an O vacancy near the interface of amorphous Al2O3 on ZnO(11-20) (5.3 Å into the amorphous Al2O3 from interface 2, at a site bonded to 3 Al) was studied in TASK (remark: one site in one model; one charge is only metastable; a nearby site is lower; a lower state of another sort isn't counted; not converged with the cell's size; a lower structure may be missing; the same calculation in HSE06 missed its lab check), where its E(+2/+1) − E_V, with E_V of ZnO equals 4.19 eV and its E(+2/0) − E_V, with E_V of ZnO equals 3.07 eV.